Within BLYP, the (1 1 0) TiRhCu surface (I4mm, No. 107) (11.1 Å film) is found to have a work function of 4.11 eV.

The (10-11) surface of Y3Se2 (R-3c) (11.3 Å film) was studied in DFT-PBEsol, where its work function equals 3.14 eV.

the (1 0 0) Sc₂Co₂Si surface (Immm, No. 71) (3.8 Å film) was studied in DFT-HSE06, where its work function equals 3.60 eV.

the (1 0 0) Co₂AgCu surface (I4/mmm, No. 139) (8.9 Å film) was studied in DFT-HSE06, where its work function equals 4.10 eV.